Q: What does RPBE//r²SCAN+rVV10 give for the etch step *NbF4 + *F → NbF5(g) (the Nb is an adatom, and takes F from the terrace) on F-covered Nb(110) (7.3 F atoms per nm² on the terrace) (1.23 nm² cell) (remark: not checked against measurements; a higher saddle may lie on the way)?
A: The ΔE‡ is 0.93 eV, the reverse barrier from the adsorbed products is -0.03 eV and the overall barrier height with desorption, max(E_j − E_i) for state j after state i is 1.67 eV.

Q: What does RPBE ΔSCF on r²SCAN+rVV10 geometries give for a C atom (bonded to 2 H, N and C) of intact adsorbed BuNH2 on clean (111) surface of copper (coverage 1.14 per nm²) (remark: not checked against measurements; the hole is probably overscreened in this small cell)?
A: The core-level C 1s binding-energy shift (relative to C bonded to 2 H, N and C in gaseous BuNH2, after adding the adsorbate-free surface's work function) is -0.62 eV.

Task: estimate the ωB97M-V//ωB97X-D3(BJ) result for a reaction intermediate of Rh(CH2CHCH2)(CO)2(g) + SiH4(g) → Rh(SiH3)(CO)2(g) + CH3CHCH2(g) (singlet, whose only reacting bonds are the old Rh-C and the new Rh-Si) (remark: not checked against measurements).
Answer: enthalpy at 298 K with respect to the infinitely separated reactants -18.3 kJ mol⁻¹

Q: What does rev-vdW-DF2 give for *CH3CHO → *CH3CO + *H on RuAl(100) (Al-terminated)?
A: The d(C–H) at the transition state for the bond being cleaved is 1.79 Å, the magnitude of the TS imaginary frequency with the slab atoms held fixed is 577 1/cm, the net Bader charge of the adsorbate at the transition state is -1.64 e and the zero-point energy contribution to the forward activation barrier is -0.14 eV.

Task: estimate the r²SCAN+rVV10 result for As in place of N at the 180° domain wall on (10-10) in wurtzite GaN (the zigzag inversion boundary IDB*, charge 0, one defect per 99 Å² of wall).
Answer: shortest bond distance around As at the energetically preferred domain-wall site 2.24 Å, As Bader charge at the energetically favored wall site -1.02 e, shortest As bond length in the preferred domain 2.24 Å and Bader charge on As in the energetically favoured domain -1.02 e

Task: estimate the HSE06 on r²SCAN geometries result for an O atom (bonded to 2 Ga and 1 Zn; 2.97 Å from the defect) at interstitial H (charge -1; as H on metal; nearest metals Zn at 1.7 Å, Zn at 2.1 Å, Ga at 2.5 Å, In at 3.2 Å and Zn at 3.4 Å) in amorphous In-Ga-Zn oxide (In:Ga:Zn = 1:3:2) (remark: such values missed their lab check; a learned potential made the glass; usually not the lowest form at this charge).
Answer: ¹⁷O quadrupolar coupling constant C_Q 4.58 MHz

Q: What does r²SCAN-D4/SMD//B3LYP-D4 with no outer waters give for the displacement of 2 H2O from [Ni(H2O)6]²⁺(aq) by C2H3O3⁻(aq) to form [Ni(C2H3O3)(H2O)4]⁺(aq) (ligand, in any protonation state: glycolate) (remark: the same calculation in ωB97M-V/SMD missed its lab check; the method's mean absolute error on like measurements is 8.8 log units)?
A: The binding constant expressed as log10 K at 25 °C is 7.1.

Q: What does transition-state theory on ωB97M-V//r²SCAN+rVV10 give for the reaction O-TaCl4* + H2O → O-TaCl3(OH)* + HCl (co-reactant's ligand exchange; following O-H* + TaCl5 → O-TaCl4* + HCl; the grafted Ta is bonded to one O and one OH of the surface) on OH-covered a-InGaZnO4 with 6.9 OH nm⁻² (1.16 nm² cell) (remark: r2SCAN+rVV10 missed its lab check on barriers; a higher saddle may lie on the way; one patch of a glass that a learned potential made)?
A: The log10 of the rate in s⁻¹ per unoccupied site for gas-phase reactant at 1 Torr crossing the barrier at 200 °C is 0.6, the log10 of the rate in s⁻¹ per unoccupied site for gas-phase reactant at 1 Torr crossing the barrier at 300 °C is 0.9 and the log10 of the rate in s⁻¹ per unoccupied site for gas-phase reactant at 1 Torr crossing the barrier at 400 °C is 1.2.

Q: What does ωB97M-V/SMD//B3LYP-D4 give for the aqueous cleavage of the Si-O bond of Si(NH2)2(OH)-OSiH3 (a cluster model of silicon oxynitride) by HF2⁻ (3 further explicit waters, etchant at 1 mol/L, associative path) (remark: this method missed its lab check)?
A: The ΔE_elec of the reactant complex vs. separated reactants is -52.1 kJ mol⁻¹, the relative electronic energy of TS1 (Si–F bond forming, separated reactants = 0) is -35.9 kJ mol⁻¹, the first-intermediate (adduct) electronic energy relative to the free reactants is -110.9 kJ mol⁻¹, the electronic energy of the second transition state (formation of the Si–O bond) with respect to the isolated reactants is -45.7 kJ mol⁻¹, the ΔE_el(separated reactants → adduct IM2) is -56.6 kJ mol⁻¹ and the electronic energy of TS3 (2 H transfers) relative to the separated reactants is -48.6 kJ mol⁻¹.

Task: estimate the optB88-vdW//rev-vdW-DF2 result for Al(EtCp)Cl2 adsorbed on Al/Ir-terminated IrAl(110) (remark: the same calculation in rev-vdW-DF2 missed its lab check on binding energies).
Answer: harmonic-oscillator adsorption free energy at 10 Pa, 200 °C -1.45 eV, harmonic-oscillator adsorption free energy at 10 Pa, 300 °C -1.14 eV and harmonic-oscillator adsorption free energy at 10 Pa, 400 °C -0.83 eV

Q: What does HISS give for an oxygen interstitial (O_i) in bixbyite In2O3 (net spin 0 μB at charge +2 and 1 μB at charge +1, in a metastable form at charge +2) (remark: a lower electronic state was found; such values missed their lab check)?
A: The E_rel (q = +2, from the q = +1 geometry) is 2.63 eV.

Task: estimate the PBEsol ΔSCF on r²SCAN+rVV10 geometries result for a Hf atom (bonded to 4 N, and to Ni of the surface) of intact adsorbed Hf(NMe2)4 on clean (110) surface of NiAl (coverage 1.08 per nm²) (remark: its lab check passed, but had no case like this; its calibration, in a metal, may not carry over; less sure for a transition metal in a compound).
Answer: Hf 4f7/2 BE (vs. E_F, one-point calibration to experiment) 15.30 eV

Q: What does HSE06 give for substitutional silicon on the indium site (Si_In) in zinc-blende InP (in its lowest form at each charge)?
A: The isotropic elastic dipole in charge state +1 with the Fermi level at the VBM (positive for lattice expansion) is -6.8 eV.

Q: What does transition-state theory on optB88-vdW//r²SCAN+rVV10 give for the reaction O-H* + Hf(NMe2)4 → O-Hf(NMe2)3* + HNMe2 (Hf(NMe2)4 = tetrakis(dimethylamido)hafnium) at a full inhibitor layer of methoxytrimethylsilane (bound by SiMe3(OMe) + H* → SiC3H9* + CH4O; 2.5 per nm²), less one molecule per cell, on amorphous HfO2 film surface with an areal OH density of 6.7/nm² (1.19 nm² cell, gas at 10 Pa) (remark: not checked against measurements; from a constrained structure, not a true saddle; one patch of a glass that a learned potential made; with estimated vibrations)?
A: The base-10 logarithm of the per-site net rate in s⁻¹ at 150 °C, assuming no competing reactions is 4.1, the base-10 logarithm of the per-site net rate in s⁻¹ at 250 °C, assuming no competing reactions is 3.9 and the base-10 logarithm of the per-site net rate in s⁻¹ at 350 °C, assuming no competing reactions is 2.9.

Task: estimate the r²SCAN+rVV10//rev-vdW-DF2 result for CH3 adsorbed on the MeCp-precovered Ir(111) surface (1.9 MeCp/nm²) (1.61 nm² cell) (remark: the same calculation in rev-vdW-DF2 missed its lab check on clean surfaces; the clean surface's cell may differ in width).
Answer: adsorption energy relative to that on the clean surface (positive = destabilized) 0.02 eV

Task: estimate the RPBE on PBEsol geometries result for Si on W's site at the 1/2⟨111⟩ screw dislocation in W (Im-3m) (Burgers vector 1/2⟨111⟩, line along ⟨111⟩, one defect per 8.2 Å of line) (remark: the same calculation in r2SCAN missed its lab check).
Answer: binding energy to the dislocation (positive = attractive) 0.81 eV

Task: estimate the ωB97X-D3(BJ) result for gaseous TiMeCl⁻ (doublet, anion of: chloro(methyl)titanium) (remark: a ground state's spin is unsure).
Answer: zero-point energy 0.905 eV, smallest harmonic wavenumber 47 1/cm and highest harmonic frequency ω_max 3083 1/cm

Q: What does rev-vdW-DF2//r²SCAN+rVV10 give for the reaction SiMe3(NEt2) → SiMe3* + NEt2* (SiMe3(NEt2) = (diethylamino)trimethylsilane) on bare TiN(100) slab (1.16 nm² cell) (remark: not checked against measurements)?
A: The reaction energy to the adsorbed products relative to the separated reactants (annealed surface) is -0.05 eV.

Q: What does detailed balance with unit sticking on rev-vdW-DF2 give for Ru(EtCp)2 adsorbed on Ru(10-11) (remark: this method missed its lab check on binding energies)?
A: The log10 k_des(200 °C) in s⁻¹ is -0.3, the log10 k_des(300 °C) in s⁻¹ is 2.8 and the log10 k_des(400 °C) in s⁻¹ is 5.0.

Task: estimate the a collision-limit estimate on ωB97M-V//PBE0-D3(BJ) with Lindemann falloff result for the gas-phase reaction WOCl2 → WOCl + Cl (remark: not checked against measurements; a ground state's spin is unsure).
Answer: log10(k_max / s⁻¹) at 300 °C in 100 Pa N2, with k_max an upper bound on the rate constant -27.3

Task: estimate the RPBE result for a dangling bond of N3≡Ga• type near the GaN(1-100)/SiO2 interface (0.7 Å into the GaN from interface 2, total charge 0, reaction: Ga• + H2 → Ga-H + H) (remark: one path at one site in one model; not checked against measurements).
Answer: E_IS − E(DB⁰) − E(H2, gas) 0.38 eV and reaction energy from isolated reactants to isolated products 1.62 eV

Q: What does PBEsol ΔSCF on r²SCAN+rVV10 geometries give for a surface O atom (bonded to 5 Al; 2.2 Å below the adsorbate-free surface's top heavy atom; one of 2 alike) beside intact adsorbed MgCp2 on pristine (0001) facet of α-phase Al2O3 (coverage 0.73 per nm²) (remark: its lab check passed, but had no case like this; partly dissociated, with a bond stretched by over 18%)?
A: The O 1s BE (vs. E_vac of the adsorbate-free surface, one-point calibration to experiment) is 535.79 eV and the oxygen 1s core-electron binding energy shift (ΔCEBE) from the same level in the substrate is 0.33 eV.

Task: estimate the optB88-vdW//rev-vdW-DF2 result for the dissociation of PF2* into PF* and F* on Si-terminated hexagonal MoSi2(10-11) (remark: the same calculation in rev-vdW-DF2 missed its lab check; the surface itself rearranges).
Answer: energy barrier for the surface reaction from the adsorbed initial state 0.64 eV

Q: What does rev-vdW-DF2 give for the MoCl5 + Al → MoCl4 + AlCl reaction with all species adsorbed on Mo(111) (remark: this method puts whole depositions too far uphill)?
A: The reaction energy with each species adsorbed separately is -0.28 eV.